Nb3Se2 [I4/mmm] | vdW-DF-cx | net magnetic moment 0.0 μB/atom
TaNb4C4 [I4/m] | r2SCAN | net magnetic moment 0.0 μB/atom